Al(N(CH3)2) adsorbed on Mo(110)
functional: rev-vdW-DF2
shortest bond from adsorbate Al to surface Mo: 2.51 Å
shortest bond from adsorbate N to surface Mo: 2.37 Å
Al-N bond length within the adsorbate: 1.90 Å
C-N bond length within the adsorbate: 1.48 Å